[r2SCAN] ErIrB4 (erbium iridium boride) [Pbam], (041) surface: surface energy per unit area = 1.86 J m⁻²